LC-ωPBE + transition-state theory with a kT/h prefactor run on Si dangling bond backed by three C near the nitrided SiO2/4H-SiC interface on the polar faces, 0.7 Å into the 4H-SiC from interface 1, the Si face, (0001), of 4H-SiC against nitrided SiO2, total charge 0, reaction: Si• + HF → Si-F + H (remark: one path at one site in one model; the reactants have a lower arrangement; not checked against measurements) finished: log10 of the ZPE-corrected forward rate constant in s⁻¹ at 125 °C = 2.8, log10 of the ZPE-corrected forward rate constant in s⁻¹ at 400 °C = 7.2
r2SCAN + transition-state theory with a kT/h prefactor run on trivalent silicon defect bonded to three oxygen atoms near the SiO2/Si(001) interface in model 3, 3.6 Å into the amorphous SiO2 from interface 2, total charge +1, reaction: Si-H + H on an anion → bare Si + H2 (remark: one path at one site in one model; the same calculation in HSE06 missed its lab check) finished: log10 of the ZPE-corrected forward rate constant in s⁻¹ at 125 °C = 6.6, log10 of the ZPE-corrected forward rate constant in s⁻¹ at 400 °C = 9.4, log10 of the ZPE-corrected reverse rate constant in s⁻¹ at 125 °C = 8.9, log10 of the ZPE-corrected reverse rate constant in s⁻¹ at 400 °C = 10.8